With optB88-vdW//rev-vdW-DF2, we obtain for the reaction Ru(hfac)2(CO)2* + O* → Ru(hfac)2(CO)* + CO2* on Ru(0001) precovered with 5.0 O per nm² (1.59 nm² cell, hfac: hexafluoroacetylacetonate) (remark: the same calculation in rev-vdW-DF2 missed its lab check on clean surfaces' barriers; the barrier may be too high, as the path starts above the reactants' lowest state; a lower path, on which other bonds change too, may exist; the clean surface's cell may differ in width) an energy of the transition state less that on the clean surface, both relative to the gas of 1.64 eV.
With RPBE//rev-vdW-DF2, we obtain for the bond scission CH3OH(a) → CH3O(a) + H(a) on Mo(321) with an ethylbenzene adlayer of 1.2 molecules/nm² (1.67 nm² cell, PhEt: ethylbenzene) (remark: the clean surface's cell may differ in width) an energy of the transition state less that on the clean surface, both relative to the gas of 0.14 eV.
With r2SCAN+rVV10//rev-vdW-DF2, we obtain for SiH3N(CH3)2* → N(CH3)2* + SiH3* on Br-precovered, Si-terminated NbSi2(10-12) (6.5 Br/nm²) (in-plane cell area 1.53 nm²) (remark: the same calculation in rev-vdW-DF2 missed its lab check on clean surfaces' barriers; the surface itself rearranges; it binds differently on the clean surface) an energy of the transition state less that on the clean surface, both relative to the gas of 3.07 eV.
Calculations on the reaction IrCp(CO)2* + O* → IrCp(CO)* + CO2* on Ir(111) precovered with 7.4 O per nm² (in-plane cell area 1.61 nm²) with rev-vdW-DF2 (remark: this method missed its lab check on clean surfaces' barriers; the barrier may be far too high, as the path may not begin at the reactant's lowest pose; it binds differently on the clean surface; the clean surface's cell may differ in width; the clean surface's value is doubtful) yield an energy of the transition state less that on the clean surface, both relative to the gas of 2.19 eV.